Simulation summary

Calculations on fluorine atom bound to the bare rhodium(111) surface (surface coverage 1.01 /nm²) with rev-vdW-DF2 (remark: the same calculation in r2SCAN+rVV10 missed its lab check) yield an energy of adsorption, negative when adsorption is favorable of -3.79 eV and an adsorption energy per half F2 molecule consumed, free F2 as reference of -2.61 eV.